Calculated properties

[r2SCAN meta-GGA] rhombohedral YRhF₆ in R-3, rhombohedral, neutral F-site vacancy, 32-atom cell: net spin moment of the cell = 1 μB, largest spin moment on one atom = 0.691 μB
[DFT (PBEsol)] W3MoGeSi7 in Imm2, Nb substituting for W (next to 1 Ge and 9 Si), 1 in 9: substitution energy = -0.50 eV
[BEEF-vdW] rhombohedral strontium hexafluorogermanate in R-3m, rhombohedral, (11-20) facet, 10.7 Å film: electron affinity = 3.71 eV
[PET-MAD-S 1.6 (machine-learned potential)] trigonal NbW₃S₇Se in P3m1, trigonal, substitutional Bi impurity at the Se site, 1 in 4 (remark: doubtful: it includes the strain energy of another functional's geometry): substitution energy = 1.37 eV
[r2SCAN meta-GGA] orthorhombic barium stannate in Imma, orthorhombic (remark: doubtful): calculated widest gap near the Fermi level = 1.547 eV, calculated gap between filled and empty levels = 1.547 eV; vs experiment: BaSnO3 (Pm-3m): band gap 3.0 eV
[GAM] rhombohedral Ba₆AgN in R-3, rhombohedral, neutral Ag-site vacancy, 32-atom cell: density of states within about 0.4 eV of the Fermi level = 1.200 states/eV per atom
[r2SCAN meta-GGA] tetragonal LaAg₂SnGe in I4mm, tetragonal, (100) facet, 6.6 Å film: density of states within about 0.2 eV of the Fermi level = 0.435 states/eV per atom
[DFT (PBEsol)] orthorhombic Nb₂Co₃Ag in Ama2, orthorhombic, neutral antisite Ag on the Co sublattice (site 1 of 3), 36-atom cell: mean outward shift of the defect site's first shell of neighbours = 0.088 Å, largest shift of a host atom = 0.189 Å